CaZrC4 (P2/m), P-1 order with 67% unlike pairs by DFT-PBEsol → density 4.016 g/cc, ⟨dNN⟩ 1.652 angstrom, lattice constant a 3.778 angstrom, length of lattice vector b 4.934 angstrom, c-axis length 4.048 angstrom, β (conventional cell) 100.6 °
InGa₃Al₂As₆ (Cm) by DFT (r2SCAN) → density 4.832 g/cc, ⟨dNN⟩ 2.464 angstrom, lattice constant a 21.05 angstrom, length of lattice vector b 4.049 angstrom, c-axis length 6.672 angstrom, β (conventional cell) 90.04 °
MoNi₂Sn (Fm3̄m), +0.5% biaxial strain parallel to (001) by DFT-PBEsol → density 9.957 g/cc, ⟨dNN⟩ 2.620 angstrom, shortest bond length from Ni to its first coordination sphere 2.620 angstrom, largest Ni–ligand distance in the first coordination shell 2.620 angstrom, lattice strain Δd/d0 of the (001) planes -1.079 %
MoSiC₂ (R3m) by DFT-PBEsol → density 5.352 g/cc, ⟨dNN⟩ 1.924 angstrom, lattice constant a 3.092 angstrom, c-axis length 16.65 angstrom, Mo-site bond length averaged over the 4 nearest neighbours 2.039 angstrom